When L12 Mn₃Ge (space group Pm3̄m) ((001)-plane biaxial strain: -2%) is calculated with PBEsol+DMFT, the largest long-lived d-shell local moment in the paramagnetic state is 2.736 μB and the largest instantaneous d-shell magnetic moment is 3.131 μB.
When CoAsO₄ (space group C2/m) is calculated with HISS, the theoretical smallest direct gap is 5.558 eV.
We ran r²SCAN+SOC on the rubidium palladium platinum hydride Rb₄PdPtH₄ (space group Cmmm) and found that its theoretical smallest direct gap is 1.179 eV.
We ran hybrid DFT (HSE06) on LaIrZn (space group P-6m2) (+1.6% uniaxial strain along [1-100]) and found that its theoretical band gap is 0.00 eV.
When Ni₂CuAgC₈N₈ (space group Amm2) is calculated with rev-vdW-DF2+U, the largest local magnetic moment (spin contribution) is 0.696 μB.
We ran hybrid DFT (HSE06) on the barium tin fluoride BaSnF₆ (space group Fm3̄m) ((001)-plane biaxial strain: +1.6%) and found that its theoretical smallest direct gap is 8.015 eV, its strain energy Es is 3.950 meV per atom and its mean in-plane stress σ∥ (positive = tensile) is 1.573 GPa.
We ran DFT (r2SCAN) on the copper tin telluride Cu₂SnTe₃ (space group Imm2) (remark: without LO-TO splitting) and found that its ω_max(Γ) is 185 1/cm.
When Ca₃BeN₂O (space group P4/mmm) is calculated with DFT-PBEsol, the Debye temperature from elastic wave velocities is 567.7 K.
When Ca₄TiSiO₈ (space group Cmmm) is calculated with TASK (remark: doubtful), the orientationally averaged effective hole mass (harmonic average) is 1.499 m_e.
When the potassium calcium scandium fluoride KCaScF₆ (space group P6̄) is calculated with hybrid DFT (HSE06) (remark: doubtful), the orientationally averaged effective hole mass (harmonic average) is 5.941 m_e.
When K2Na2MgZn3P4 (space group Fmm2) (+3% uniaxial strain along [100], other dimensions held) is calculated with MACE-MPA-0 (machine-learned potential), the lowest zone-center optical phonon frequency (negative if imaginary) is 80.32 1/cm.
We ran hybrid DFT (HSE06) on Cu₄Zn₂SiGeSe₅S₃ (space group P1) and found that its max. Γ phonon freq. (computed cell) is 488.0 1/cm and its E_mix (ref. Cu₄Zn₂Si₂Se₅S₃ and Cu₄Zn₂Ge₂Se₅S₃, both P1) is -1.140 meV per atom.